Calculated properties

Crystal; Space group; System; Theory; Result
In3P4Sc; P6_3mc, no. 186; -; r2SCAN+rVV10; volume per atom 26 Å³/atom
Ge2Si; Imma, no. 74; (013) surface; r2SCAN meta-GGA; specific surface energy 1.3 J/m2
OsRe4Ta4Ti; R-3m, no. 166; (10-17) surface; r2SCAN meta-GGA; work function φ 4.5 eV
CsZn2AlTe4; Ima2; -; HSEsol; calculated band-gap energy 2.9 eV